compound; case; theory; remark; result
Al(CH₃)Cl* dissociation into AlCl* and CH₃* on Co(0001); -; harmonic transition-state theory on optB88-vdW//rev-vdW-DF2; the same calculation in rev-vdW-DF2 missed its lab check on barriers; "log10 of the forward rate constant in s⁻¹ (200 °C) 7.8; log10 of the forward rate constant in s⁻¹ (300 °C) 8.5; log10 of the forward rate constant in s⁻¹ (400 °C) 9.0; log10 of the backward rate constant in s⁻¹ (300 °C, per site at unit coverages) 8.4"
amorphous indium gallium zinc oxide with an atomic ratio of In:Ga:Zn = 3:2:1; O atom (neighbours Ga at 1.90 Å (which has 5 O), In at 2.10 Å (6 O), In at 2.15 Å (6 O)), defect-free, quenched sample 3, 1 eV broadening, energy scale calibrated to ZnO's measured peak; r2SCAN with half a core hole; "not checked against measurements; a learned potential made the glass"; "peak cross-section of the O K-edge absorption (1st of 2 peaks) 0.92 Mb; peak cross-section of the O K-edge absorption (2nd of 2 peaks) 0.99 Mb"
In-Ga-O in the amorphous phase (In:Ga at. ratio 1:2); "Ga atom (neighbours O at 1.85, 1.94, 2.05 and 2.05 Å; H at 1.72 Å; nearest metal Ga at 2.96 Å; 1.72 Å from the defect) at an O vacancy holding one H (charge +1; as H on metal; the missing O was bonded to 1 In and 2 Ga; nearest metals Ga at 1.9 Å, In at 2.3 Å, Ga at 2.5 Å, Ga at 2.8 Å and Ga at 3.5 Å)"; r2SCAN meta-GGA; "not checked against measurements; a learned potential made the glass; without the cell's charged background, about 0.2 eV higher per unit of positive charge; with the core hole its sign may differ"; "initial-state Ga 1s binding-energy shift (relative to its element's mean in the defect-free film) 0.39 eV; initial-state Ga 1s binding-energy shift (relative to the same atom without the defect) 0.37 eV"
atomic Cl adsorbed on Ni/Si-terminated NiSi(111) precovered with 1.9 (EtCp) per nm²; 1.54 nm² cell; r2SCAN+rVV10//rev-vdW-DF2; "the same calculation in rev-vdW-DF2 missed its lab check on clean surfaces; the clean surface's cell may differ in width"; change in adsorption energy from the clean surface (positive if weaker) -0.10 eV
bare GaAs(110); "Ga atom (in C4H10Ga; bonded to 2 C, and to 2 As of the surface) of reacted GaEt3 (split into C4H10Ga (on As) and C2H5 (on Ga)), coverage 0.74 per nm²"; r2SCAN ΔSCF on r2SCAN+rVV10 geometries; "not checked against measurements; other products may be lower"; "core-level Ga 2p3/2 binding-energy shift (relative to Ga bonded to 3 C in gaseous GaEt3) -0.96 eV; initial-state part of the Ga 2p3/2 shift (relative to Ga bonded to 3 C in gaseous GaEt3) 1.26 eV; final-state (screening) part of the Ga 2p3/2 shift (relative to Ga bonded to 3 C in gaseous GaEt3) -2.22 eV"
amorphous indium gallium zinc oxide with an atomic ratio of In:Ga:Zn = 3:1:1; "O atom (bonded to 1 In, 1 Ga and 2 Zn; 3.14 Å from the defect) at interstitial H (charge -1; as H on metal; nearest metals Zn at 1.6 Å, Ga at 1.8 Å, In at 3.1 Å, In at 3.3 Å and In at 3.3 Å)"; r2SCAN meta-GGA; "not checked against measurements; a learned potential made the glass; usually not the lowest form at this charge; without the cell's charged background, about 0.2 eV higher per unit of positive charge; with the core hole its sign may differ"; "initial-state O 1s binding-energy shift (relative to its element's mean in the defect-free film) 0.37 eV; initial-state O 1s binding-energy shift (relative to the same atom without the defect) -0.02 eV"
Al/W co-substituted Pca2₁ HfO₂ (Al on 6.25% of cation sites, W on 3.12% of cation sites); stress-free, one quasi-random Hf29Al2WO64 cell, uniform polarization reversal through the tetragonal structure; DFT (PBEsol); "not checked against measurements; the tetragonal structure is distorted"; "switching barrier 47.2 meV per formula unit; energy of the reversed state relative to the start, with the dopants left in place 9.2 meV per formula unit; spontaneous polarization (half the charge switched along c) 49.3 μC/cm²"
Nb atom dissolved interstitially in amorphous TiB₂; relaxed from the largest voids, mean over sites; r2SCAN meta-GGA; "this method missed its lab check; a learned potential made the glass; the glass settled further at some sites; single hops understate the barrier to diffusion"; barrier of the easiest single hop 2.75 eV